[r2SCAN] ScZnSn2 in P4/mmm: 400–700 nm absorption cross section per volume of a sphere in water in the small-particle limit = 14 μm²/μm³, 700–1350 nm absorption cross section per volume of a sphere in water in the small-particle limit = 3.3 μm²/μm³
[r2SCAN] Au₈GaGe₂ in P2/m, no. 10: 400–700 nm absorption cross section per volume of a sphere in water in the small-particle limit = 18 μm²/μm³, 700–1350 nm absorption cross section per volume of a sphere in water in the small-particle limit = 2.8 μm²/μm³
[r2SCAN] CrMn2FeN in P4/mmm: 400–700 nm absorption cross section per volume of a sphere in water in the small-particle limit = 15 μm²/μm³, 700–1350 nm absorption cross section per volume of a sphere in water in the small-particle limit = 6.7 μm²/μm³
[r2SCAN] Rh₅Ir₄Zn in P4/mmm, no. 123: 400–700 nm absorption cross section per volume of a sphere in water in the small-particle limit = 7.4 μm²/μm³, 700–1350 nm absorption cross section per volume of a sphere in water in the small-particle limit = 1.9 μm²/μm³
[r2SCAN] ScHfNi₂ in Fm3̄m, no. 225: 400–700 nm absorption cross section per volume of a sphere in water in the small-particle limit = 17 μm²/μm³, 700–1350 nm absorption cross section per volume of a sphere in water in the small-particle limit = 11 μm²/μm³
[r2SCAN] Pd₆ZnIn in P4/mmm, no. 123: 400–700 nm absorption cross section per volume of a sphere in water in the small-particle limit = 18 μm²/μm³, 700–1350 nm absorption cross section per volume of a sphere in water in the small-particle limit = 5.3 μm²/μm³
[r2SCAN] TiPtZn in P63/mmc: 400–700 nm absorption cross section per volume of a sphere in water in the small-particle limit = 15 μm²/μm³, 700–1350 nm absorption cross section per volume of a sphere in water in the small-particle limit = 4.2 μm²/μm³
[r2SCAN] In₅Ga₅Bi in P6̄m2, no. 187: 400–700 nm absorption cross section per volume of a sphere in water in the small-particle limit = 5.6 μm²/μm³, 700–1350 nm absorption cross section per volume of a sphere in water in the small-particle limit = 1.7 μm²/μm³
[r2SCAN] Ca2Zn6Al in P-3m1: 400–700 nm absorption cross section per volume of a sphere in water in the small-particle limit = 17 μm²/μm³, 700–1350 nm absorption cross section per volume of a sphere in water in the small-particle limit = 2.3 μm²/μm³
[r2SCAN] ZrRuSi in Pnma, no. 62: 400–700 nm absorption cross section per volume of a sphere in water in the small-particle limit = 11 μm²/μm³, 700–1350 nm absorption cross section per volume of a sphere in water in the small-particle limit = 4.4 μm²/μm³
[r2SCAN] Mg₅Pd₄Zn in P4/mmm, no. 123: 400–700 nm absorption cross section per volume of a sphere in water in the small-particle limit = 23 μm²/μm³, 700–1350 nm absorption cross section per volume of a sphere in water in the small-particle limit = 2.5 μm²/μm³
[r2SCAN] HfMnRu₂ in Fm3̄m, no. 225: 400–700 nm absorption cross section per volume of a sphere in water in the small-particle limit = 12 μm²/μm³, 700–1350 nm absorption cross section per volume of a sphere in water in the small-particle limit = 4.6 μm²/μm³
[r2SCAN] Rb(O₂)₂ in Cmce, no. 64: 400–700 nm absorption cross section per volume of a sphere in water in the small-particle limit = 0.09 μm²/μm³, 700–1350 nm absorption cross section per volume of a sphere in water in the small-particle limit = 12 μm²/μm³
[r2SCAN] Mg₂AgGa in P4/mmm, no. 123: 400–700 nm absorption cross section per volume of a sphere in water in the small-particle limit = 11 μm²/μm³, 700–1350 nm absorption cross section per volume of a sphere in water in the small-particle limit = 1.5 μm²/μm³
[r2SCAN] Sc2Pt7Al12 in P-6: 400–700 nm absorption cross section per volume of a sphere in water in the small-particle limit = 19 μm²/μm³, 700–1350 nm absorption cross section per volume of a sphere in water in the small-particle limit = 4.2 μm²/μm³
[r2SCAN] BaZn5Ga7 in Imm2: 400–700 nm absorption cross section per volume of a sphere in water in the small-particle limit = 6.0 μm²/μm³, 700–1350 nm absorption cross section per volume of a sphere in water in the small-particle limit = 1.7 μm²/μm³